Computed values

According to revTPSS, B₂NAs [P4̄m2] (uniaxially strained by +3% along [110]) has an E_strain of 8.519 meV per atom and a σ (uniaxial, tension positive) of 9.818 GPa.
According to PET-OMat-S (machine-learned potential), Sc2AlN3 [P-3m1] (+2% biaxial strain in the (10-10) plane) has an E_strain of 10.97 meV per atom and an average in-plane stress (tensile positive) of 8.021 GPa.
According to PBEsol, cubic Ca₃PCl₃ (biaxial ε_∥ = -3%, (001) plane) has an E_strain of 18.94 meV per atom and an average in-plane stress (tensile positive) of -4.156 GPa.
According to PET-OMAD-S (machine-learned potential), L12 Pd₃La [Pm3̄m] ((001) biaxial strain, ε_∥ = -3.6%, ε_⊥ = 0) has an E_strain of 82.44 meV per atom and an average in-plane stress (tensile positive) of -18.16 GPa.
At the PET-OMat-S (machine-learned potential) level, IrLaSi₃ [I4mm] (biaxial ε_∥ = +1%, (001) plane) shows an E_strain of 2.273 meV per atom and an average in-plane stress (tensile positive) of 1.827 GPa.
According to MACE-MPA-0 (machine-learned potential), B₂AsSb [R3m] (uniaxially strained by -0.75% along [0001]) has an E_strain of 0.550 meV per atom and a σ (uniaxial, tension positive) of -1.429 GPa.
At the WC level, GaSrGeH [P3m1] (biaxial ε_∥ = +0.5%, (0001) plane) shows an E_strain of 0.324 meV per atom and an average in-plane stress (tensile positive) of 0.782 GPa.
At the PBE+D3(BJ) level, ordered Mg₀.₅Zn₀.₅O [R3̄m] (biaxial ε_∥ = +3%, (0001) plane) shows an E_strain of 18.48 meV per atom and an average in-plane stress (tensile positive) of 9.719 GPa.
At the SevenNet-0 (machine-learned potential) level, osbornite (TiN) (uniaxially strained by -2.4% along [110]) shows an E_strain of 5.400 meV per atom and a σ (uniaxial, tension positive) of -7.616 GPa.
At the PET-OMat-S (machine-learned potential) level, zincblende InP [F4̄3m] (biaxial ε_∥ = +2%, (111) plane) shows an E_strain of 8.144 meV per atom and an average in-plane stress (tensile positive) of 2.398 GPa.
At the PW91 level, wurtzite ZnO [P63mc] (-1% biaxial strain in the (0001) plane) shows an E_strain of 1.882 meV per atom and an average in-plane stress (tensile positive) of -2.188 GPa.
According to PBE+D3, cubic BAs (uniaxially strained by +3.6% along [111]) has an E_strain of 16.76 meV per atom and a σ (uniaxial, tension positive) of 10.52 GPa.
According to PBEsol, ZnLiP [F4̄3m] (uniaxially strained by -1.5% along [001]) has an E_strain of 1.385 meV per atom and a σ (uniaxial, tension positive) of -1.800 GPa.
According to r²SCAN, GaCaSiH [P3m1] (biaxial ε_∥ = -1.5%, (0001) plane) has an E_strain of 4.824 meV per atom and an average in-plane stress (tensile positive) of -3.135 GPa.
According to LDA, Mg₂Si [Fm3̄m] (biaxial ε_∥ = -0.5%, (110) plane) has an E_strain of 0.606 meV per atom and an average in-plane stress (tensile positive) of -0.724 GPa.
At the PBE level, zincblende CdTe (biaxial ε_∥ = +1.5%, (001) plane) shows an E_strain of 1.899 meV per atom and an average in-plane stress (tensile positive) of 0.548 GPa.
At the vdW-DF-cx level, PtHfSi [F4̄3m] ((111) biaxial strain, ε_∥ = +1.5%, ε_⊥ = 0) shows an E_strain of 10.72 meV per atom and an average in-plane stress (tensile positive) of 5.940 GPa.
At the PET-OMAD-S (machine-learned potential) level, zincblende ZnS [F4̄3m] (uniaxially strained by -2.4% along [111]) shows an E_strain of 4.068 meV per atom and a σ (uniaxial, tension positive) of -2.816 GPa.
According to PET-MAD-S 1.6 (machine-learned potential), α-Ti [P6₃/mmc] (biaxial ε_∥ = +0.8%, (0001) plane) has an E_strain of 1.430 meV per atom and an average in-plane stress (tensile positive) of 1.635 GPa.
At the MACE-MPA-0 (machine-learned potential) level, HfSiC₂ [R3m] ((0001) biaxial strain, ε_∥ = +2.4%, ε_⊥ = 0) shows an E_strain of 13.43 meV per atom and an average in-plane stress (tensile positive) of 6.135 GPa.
At the PET-MAD-S 1.6 (machine-learned potential) level, AlB2-type TiB₂ [P6/mmm] (biaxial ε_∥ = -4.5%, (0001) plane) shows an E_strain of 66.97 meV per atom and an average in-plane stress (tensile positive) of -28.60 GPa.
At the PET-OMAD-S (machine-learned potential) level, rocksalt NbC [Fm3̄m] (+2.4% uniaxial deformation along [110], cell otherwise fixed) shows an E_strain of 8.083 meV per atom and a σ (uniaxial, tension positive) of 9.796 GPa.
According to optB88-vdW, ordered Sn₀.₂₅Si₀.₇₅ [Fmm2] (biaxial ε_∥ = +0.5%, (001) plane) has an E_strain of 0.465 meV per atom and an average in-plane stress (tensile positive) of 0.600 GPa.
According to r²SCAN, In [I4/mmm] ((110) biaxial strain, ε_∥ = +1.5%, ε_⊥ = 0) (remark: doubtful) has an E_strain of 3.305 meV per atom.
At the r²SCAN level, bcc Rb (biaxial ε_∥ = -0.8%, (001) plane) (remark: doubtful: the k-mesh, or the interpolation on it, may be too coarse) shows an E_strain of -0.066 meV per atom and an average in-plane stress (tensile positive) of 0.003 GPa.
According to PET-OMat-S (machine-learned potential), face-centered cubic Pt (uniaxially strained by -0.8% along [110]) has an E_strain of 0.521 meV per atom and a σ (uniaxial, tension positive) of -1.358 GPa.
At the rigid-ion Morse (force field) level, rutile SnO2 [P42/mnm] (-0.5% biaxial strain in the (001) plane) shows an E_strain of 0.750 meV per atom and an average in-plane stress (tensile positive) of -2.045 GPa.
At the GFN1-xTB (tight binding) level, zinc-blende AlP [F-43m] (-0.8% biaxial strain in the (110) plane) shows an E_strain of 1.218 meV per atom and an average in-plane stress (tensile positive) of -1.159 GPa.
According to PBEsol, Mg₂SrN₂ [P3̄m1] (uniaxially strained by -0.8% along [112̄0]) has an E_strain of 0.510 meV per atom and a σ (uniaxial, tension positive) of -1.369 GPa.
At the r2SCAN+rVV10 level, β-NaN₃ (biaxial ε_∥ = -0.8%, (0001) plane) shows an E_strain of 0.340 meV per atom and an average in-plane stress (tensile positive) of -0.409 GPa.
According to LDA, alpha-GeTe [R3m] (+3% biaxial strain in the (11-20) plane) has an E_strain of 14.16 meV per atom and an average in-plane stress (tensile positive) of 2.631 GPa.
At the PBEsol level, antifluorite Rb₂S (biaxial ε_∥ = +1.2%, (110) plane) shows an E_strain of 0.606 meV per atom and an average in-plane stress (tensile positive) of 0.343 GPa.